Crystal & Symmetry & Method & Result \\
\hline
monoclinic Ba$_{7}$Pt$_{5}$ & C2/m & DFT (r2SCAN) & nearest neighbours (Ba–Pt) 3.10 Å \\
tetragonal WFe$_{5}$Al$_{4}$ & P4/mmm & DFT (r2SCAN) & nearest neighbours (Fe–Al) 2.51 Å; nearest neighbours (W–Fe) 2.60 Å \\